First-principles data

perturbation theory (r²SCAN) predicts that cubic tin(IV) selenide (Fd-3m, cubic) (temperature: 900, bands: hse06, carriers: holes, doping: 19) has an electronic permittivity, as AMSET was given it of 8.2.
perturbation theory (r²SCAN) gives CuAu2TaTe4 (P-42m) (temperature: 600, bands: hse06, carriers: holes, doping: 19) an electronic permittivity, as AMSET was given it of 9.0.
perturbation theory (r²SCAN) gives rhombohedral InGa12AlN14 (indium gallium aluminum nitride) (R3, rhombohedral) an electronic permittivity, as AMSET was given it of 5.5.
perturbation theory (r²SCAN) gives cubic Au3TaTe4 (gold tantalum telluride) (P-43m, cubic) (temperature: 600, bands: hse06, carriers: holes, doping: 19) an electronic permittivity, as AMSET was given it of 9.6.
perturbation theory (r²SCAN) gives AcP (Fm-3m) (temperature: 300, bands: hse06, carriers: electrons, doping: 19) an electronic permittivity, as AMSET was given it of 13.1.
perturbation theory (r²SCAN) gives monoclinic Pd3SnO8 (palladium tin oxide) (P21/c, monoclinic) (temperature: 900, bands: hse06, carriers: electrons, doping: 19) an electronic permittivity, as AMSET was given it of 13.7.
perturbation theory (r²SCAN) predicts that PbPtS3 (Pnma) (temperature: 600, bands: hse06, carriers: electrons, doping: 19) has an electronic permittivity, as AMSET was given it of 14.1.
perturbation theory (r²SCAN) gives BeGeN2 (I-42d) (temperature: 300, bands: hse06, carriers: holes, doping: 19) an electronic permittivity, as AMSET was given it of 4.9.
perturbation theory (r²SCAN) gives rhombohedral tin selenohypodiphosphate (R-3, rhombohedral) (temperature: 600, bands: hse06, carriers: holes, doping: 19) an electronic permittivity, as AMSET was given it of 9.7.
perturbation theory (r²SCAN) gives cubic Sr2BiI (strontium bismuth iodide) (Fd-3m, cubic) (temperature: 900, bands: hse06, carriers: electrons, doping: 19) an electronic permittivity, as AMSET was given it of 6.3.
perturbation theory (r²SCAN) gives cubic La3Cu3Bi4 intermetallic (I-43d, cubic) (temperature: 300, bands: hse06, carriers: holes, doping: 19) an electronic permittivity, as AMSET was given it of 25.3.
perturbation theory (r²SCAN) predicts that orthorhombic Cu2HgSiTe4 (Pmn21, orthorhombic) has an electronic permittivity, as AMSET was given it of 12.3.
perturbation theory (r²SCAN+U) gives monoclinic LiCuCl4 (lithium copper chloride) (P21/c, monoclinic) an electronic permittivity, as AMSET was given it of 6.1.
perturbation theory (r²SCAN+U) predicts that PbCu2O2 (C2/c) (temperature: 600, bands: hse06, carriers: electrons, doping: 19) has an electronic permittivity, as AMSET was given it of 7.0.
perturbation theory (r²SCAN) gives orthorhombic ordered Sn0.5Ge0.5S (Cmcm, orthorhombic) an electronic permittivity, as AMSET was given it of 10.3.
perturbation theory (r²SCAN) gives tetragonal AuAlGeTe4 (I-4, tetragonal) (temperature: 600, bands: hse06, carriers: holes, doping: 19) an electronic permittivity, as AMSET was given it of 11.9.